DFT results

In2AlN3 (P-3m1), at 9 gigapascals by WC -> calculated direct band gap 1.449 eV
CuPt-ordered InAlP2, at 3 gigapascals by DFT (PBEsol) -> atomic volume 22 Å^3/atom
Mn2Pb (P6_3/mmc) by DFT-LDA (remark: doubtful: it includes the strain energy of another functional's geometry) -> E_f 0.7 eV/atom
Cd4Se3Te (P3m1) by HSE06 hybrid DFT -> calculated direct band gap 0.956 eV
RbK2NaCl4 (P2/m) by HSE12s -> calculated direct band gap 6.300 eV
NaIr2 (Fd-3m) by PET-MAD-S 1.6 (machine-learned potential) -> E_f 0.2 eV/atom
HfLu2Au (P4/mmm) by HISS -> lowest zone-center optical phonon frequency (negative if imaginary) 67.21 cm⁻¹
Sr2AuGe (Amm2) by r2SCAN meta-GGA -> E_f -0.7 eV/atom